NaVTeO5 in P21/c | DFT (r2SCAN) | size of the V NMR quadrupolar coupling CQ: 3.33 MHz | V NQR frequency ν_NQR (highest line): 0.660 MHz | tellurium electric field gradient (Vzz): -47.7 ×10²¹ V/m² | Te quadrupolar asymmetry parameter ηQ: 0.26